Task: estimate the DFT (r2SCAN) result for MoSi2-type PdZr$_{2}$ (103).
Answer: workfunction 3.85 eV